Task: estimate the HSE06 result for CoCN2 in P63/mmc.
Answer: lowest optical phonon at the zone centre (negative if imaginary) 77.78 cm⁻¹

Q: What does PBEsol give for LiAgGa2S4 in I-42m?
A: The volume is 20.2 Å³ per atom.